TM run on MoAsP in Pmn21 finished: ΔH_mix relative to MoAs2 (P-6m2) and MoP2 (P-6m2) = 10.52 meV atom⁻¹